crystal	symmetry	functional	volume [Å3/atom]
Tl2HgTe	R-3m	r²SCAN+rVV10	32.1
Ni5Si	Cm	DFT-r2SCAN	10.5